Task: estimate the HSE06 hybrid DFT result for Sr<sub>3</sub>PtAs<sub>2</sub> [R-3c].
Answer: total magnetic moment per atom 0.00 Bohr magnetons per atom

Task: estimate the r²SCAN+rVV10 result for Hg<sub>2</sub>SiSe<sub>4</sub> [I-42m].
Answer: total magnetic moment per atom 0.00 Bohr magnetons per atom

Q: What does r2SCAN meta-GGA give for In<sub>2</sub>PS [I4<sub>1</sub>/amd]?
A: The total magnetic moment per atom is 0.00 Bohr magnetons per atom.

Task: estimate the r2SCAN meta-GGA result for BeSi<sub>2</sub>C<sub>2</sub> [P3m1].
Answer: total magnetic moment per atom 0.00 Bohr magnetons per atom

Q: What does r²SCAN+rVV10 give for Ba<sub>3</sub>AsN [Pnma]?
A: The total magnetic moment per atom is 0.00 Bohr magnetons per atom.

Q: What does r2SCAN meta-GGA give for Sc<sub>3</sub>VO [P4/mmm]?
A: The total magnetic moment per atom is 0.00 Bohr magnetons per atom.

Q: What does r2SCAN meta-GGA give for HfZr2Ta2O11 [C2]?
A: The total magnetic moment per atom is 0.00 Bohr magnetons per atom.

Q: What does r²SCAN+rVV10 give for CdGaSbS [Pmn2<sub>1</sub>]?
A: The total magnetic moment per atom is 0.00 Bohr magnetons per atom.